{"formula": "K4Cu2Te5", "sg": "Imm2, no. 44", "case": "compare: mixture", "xc": "PBEsol", "Eg (PBEsol) [eV]": 0.00}